With CHGNet 0.3.0 (machine-learned potential), we obtain for CoF₂ (100) (P4₂/mnm) (4.6 Å thick) a surface energy of 0.40 J/m2.

With DFT-LDA, we obtain for the (10-10) surface of wurtzite ZnS (P63mc) (9.8 Å film) an electron affinity of 3.68 eV. In experiments on ZnS (zincblende, F-43m), the electron affinity is 3.9 eV.

With r2SCAN meta-GGA, we obtain for the (0001) surface of alpha-Zr (P63/mmc) (12.9 Å film) a work function of 4.32 eV. When Zr (α, P63/mmc) is measured, the work function is 4.05 eV.

Calculations on SnNbSe₄ (P3̄m1) with r2SCAN+D3(BJ) yield a lattice constant a of 3.669 Å and a lattice constant c of 12.37 Å.